{"compound": "O at the asymmetric 35.4° grain boundary (1 -4 1)/(-11 -4 5) (Σ27) in bcc Mo", "system": "lowest arrangement found, 6.33 solute atoms per nm²", "method": "DFT (r2SCAN)", "remark": "not checked against measurements; the solute changed the boundary's structure", "segregation energy per solute, mean, from its most favourable site in bulk Mo (negative if bound) [eV]": -2.86}